First-principles data

We ran DD-PBE0 on diffusion of the pair of substitutional Ge and a vacancy on Si sites along the Σ5 (001) twist grain boundary in diamond-cubic Si (charge 0) (remark: not checked against measurements) and found that its E(segregated defect) − E(same defect in bulk Si) is -2.30 eV.